First-principles data

H3PO4 (Cm) (at 2 GPa) was studied in DD-RSH-CAM, where its calculated energy gap equals 11.00 eV.
Within GGA-PBEsol, Pb3ZnS4 (P-43m) (remark: doubtful: the gap is so narrow that the bands may be crossed or inverted) is found to have a calculated energy gap of 0.03 eV.
Within HSE06+D3, NbOBrI2 (C2/m, monoclinic) (at 2 GPa) is found to have a calculated energy gap of 1.47 eV.
MoTa2Se3Te3 (P3m1) (on the lattice of MoPt2Se3Te3) was studied in rev-vdW-DF2, where its calculated energy gap equals 0.00 eV.